Calculated properties

Ta3Nb3W2C4 [P3m1], neutral Ta vacancy (site 2 of 3), 48-atom cell, from the pure elements / BEEF-vdW (remark: doubtful: it includes the strain energy of another functional's geometry) / defect formation enthalpy ΔH_f 4.37 eV
hexagonal GaSc₃O [No. 194], neutral O monovacancy, pure-element reservoirs, 30-atom supercell / r2SCAN / defect formation enthalpy ΔH_f 6.51 eV